DFT results

* PdSnSeS₂ (space group C2/m): revTPSS (remark: doubtful: it includes the strain energy of another functional's geometry) alloy formation enthalpy from the C2/m parent compounds PdSnSe₃ and PdSnS₃ -4.470 meV atom⁻¹